When a two-dimensional crystal of monoclinic ordered Zr₀.₅Ti₀.₅SeTe [P2/m] (number of layers: 1) is calculated with LDA, the cleaving energy is 0.27 J/m^2.
When a two-dimensional crystal of monoclinic In₄Ga₂Te₃Se₃ [Cm] (2-layer stack) is calculated with LDA (VWN), the calculated Eg (direct) is 0.688 eV.
When tetragonal Rb₂FeH₄ [I4/mmm] is calculated with LDA (remark: doubtful: it includes the strain energy of another functional's geometry), the ΔHf is 0.00 eV atom⁻¹.
In the lab, MnNi3 (Pm-3m) shows an ordered moment of 3.18 μB (powder, for Mn, ordered, W = 0.905, neutron diffraction). We ran HSE06 on Cu3Au-type MnNi₃ and found that its DOS near EF (about ±0.2 eV) is 0.252 states/eV per atom, its spin polarization ratio near the Fermi energy is -16.09 % and its maximum spin magnetic moment on a single atom is 3.839 μB.
When a neutral Cu vacancy defect (VCu) (14-fold site) in tetragonal Zr₂PdNiCu₂Ga₂ [P-4m2] (32-atom supercell, referenced to the pure elements) is calculated with GAM (remark: doubtful: it includes the strain energy of another functional's geometry), the E_form is 1.47 eV.
We ran HISS+SOC on a monoclinic In₃BAs₂Sb₂(010) slab [Cm] (4.2 Å thick) and found that its calculated Eg (direct) is 2.140 eV.
We ran PBEsol on a neutral Ga vacancy defect (VGa) (13-fold site) in rhombohedral BaIr₂PdGa₄ [R-3m] (32-atom supercell, referenced to the pure elements) and found that its E_form is 2.13 eV.
When Lu incorporated on the Sc sublattice (LuSc) (site 2 of 2) in monoclinic YSc₄In₃N₈ [P2/m] (1/12 substitution) is calculated with optB88-vdW, the calculated widest band gap in the vicinity of the Fermi level is 1.114 eV and the calculated ε(lowest unoccupied) − ε(highest occupied) is 1.114 eV.
When the (100) face of orthorhombic silver aluminum telluride (AgAlTe₂) [Pmn2₁] (8.8 Å thick) is calculated with r2SCAN, the ionization energy is 5.58 eV.
We ran PET-MAD-S 1.6 (machine-learned potential) on a neutral interstitial H atom (Hᵢ) in orthorhombic Hf₂V₂C₃N [Pmmm] (32-atom supercell, referenced to the pure elements) and found that its E_form is 1.48 eV.
We ran PBEsol on tetragonal BaAgGaGe₂ [I-4m2] and found that its lowest Γ-point phonon frequency excluding acoustic modes (imaginary reported as negative) is -31.56 cm-1.
We ran HSE06 on a tetragonal Ti₅GaSb₂(101) slab [I4/mcm] (4.6 Å thick) (remark: doubtful: it includes the strain energy of another functional's geometry) and found that its surface energy per unit area is 1.60 J/m^2.
When triclinic calcium carbonate (CaCO₃) [P-1] is calculated with HISS, the calculated Eg (direct) is 8.137 eV.
When Zr2Al2Si2C5 [R-3m] is calculated with LDA, the DOS near EF (about ±0.4 eV) is 0.132 states/eV per atom.
When Y incorporated on the W sublattice (YW) in C40 tungsten disilicide (1/9 substitution) is calculated with r2SCAN, the lattice parameter a is 4.682 angstrom, the c-axis length is 6.578 angstrom, the average distance from the impurity site to the 10 nearest atoms is 2.718 angstrom and the volume change per atom is 3.788 %.
When a neutral Pb vacancy defect (VPb) (site 3 of 4) in triclinic Pb₃SSe₂ [P-1] (24-atom supercell) is calculated with HSE06, the calculated widest band gap in the vicinity of the Fermi level is 0.923 eV and the calculated ε(lowest unoccupied) − ε(highest occupied) is 0.000 eV.
We ran PBEsol on a rhombohedral ordered Mg₀.₂Hg₀.₆Zn₀.₂Te(11-20) slab [R3m] (4.5 Å thick) and found that its ionization energy is 5.24 eV.
We ran PBEsol on In incorporated on the Sn sublattice (InSn) (site 2 of 6) in monoclinic Sn₃GeSi₂ [Cm] (1/18 substitution) and found that its calculated ε(lowest unoccupied) − ε(highest occupied) is 0.000 eV.
When trigonal Mn₆CN₂ [P-31m] is calculated with r2SCAN, the DOS near EF (about ±0.4 eV) is 0.531 states/eV per atom, the spin polarization ratio near the Fermi energy is -12.74 % and the maximum spin magnetic moment on a single atom is 2.528 μB.
We ran r2SCAN on a neutral Rh-on-Mg antisite defect (RhMg) in tetragonal MgTa₄Rh₅ [P4/mmm] (40-atom supercell) and found that its average outward movement of the atoms coordinating the defect site is -0.011 angstrom and its maximum host-atom displacement Δr_max is 0.082 angstrom.
When a two-dimensional crystal of trigonal ScAgP₂Se₆ [P-31c] (number of layers: 1) is calculated with LDA, the electron affinity (EA) is 4.09 eV.
When H substituting for O in wurtzite BeO [P63mc] (1 in 36) is calculated with r2SCAN, the net μ_spin per cell is 1 μB and the maximum spin magnetic moment on a single atom is 0.078 μB.
When the (100) surface of MgZr2In [I4/mmm] (6.5 Å film) is calculated with HSE06 (remark: doubtful: it includes the strain energy of another functional's geometry), the surface energy per unit area is 1.49 J/m^2.
We ran r²SCANh on Sr2AsBr [I41/amd] and found that its calculated electronic band gap is 2.01 eV.
We ran MS0 on the (010) face of monoclinic strontium metavanadate (SrV₂O₆) [C2/m] (5.4 Å thick) and found that its ionization energy is 6.76 eV.
When monoclinic NbV₂Ga₂ [C2/m] is calculated with r2SCAN, the lattice parameter a is 9.011 angstrom, the length of lattice vector b is 3.402 angstrom and the c-axis length is 6.580 angstrom.
We ran AK13 on rhombohedral ordered Sn₀.₅Si₁.₅S₃ [R3] and found that its orientationally averaged effective hole mass (harmonic average) is 0.940 mₑ.
We ran rSCAN on tetragonal Ag₂AuVSe₄ [P-42m] (remark: doubtful: the cell and its end members may not have kept one structure) and found that its E_mix (ref. Au₃VSe₄ and Ag₃VSe₄, both P-43m) is -0.292 meV atom⁻¹.
When orthorhombic Mo₄Ru₅Rh₃Co₄ [Fmm2] is calculated with PET-OMat-S (machine-learned potential), the ΔHf is -0.04 eV atom⁻¹.
When tetragonal Co₂NiAg [I4/mmm] is calculated with PBEsol, the cell volume per atom is 12.0 Å^3/atom.
We ran r2SCAN on a neutral Zn vacancy defect (VZn) in cubic Hg₂Zn₂OF₆ [Fd-3m] (44-atom supercell) and found that its average outward movement of the atoms coordinating the defect site is 0.258 angstrom and its maximum host-atom displacement Δr_max is 0.413 angstrom.
We ran PBEsol+SOC on Fe incorporated on the Ge sublattice (FeGe) in stannite-type Cu₂HgGeS₄ (1/4 substitution) (remark: doubtful: the moment doesn't fit the electron count, so bands are partly filled on this k-mesh) and found that its net μ_spin per cell is 3.742 μB, its maximum spin magnetic moment on a single atom is 3.086 μB and its maximum absolute local orbital moment is 0.035 μB.